3C-SiC (F-43m), Al on Si's site next to C on Si's site, 3C polytype, charge 0, spin 1/2, about Cs symmetry, nucleus: C with 1 C at 1.69 Å and 3 Si at 1.92 to 1.93 Å, 2.6 Å from the atom with the most spin | DD-PBE0 on HSE06 geometries | A_iso(¹³C): 22.6 MHz | b(¹³C) (where A∥ = a + 2b): 6.13 MHz | N↑ − N↓ in the atom's Voronoi cell: 0.054 electrons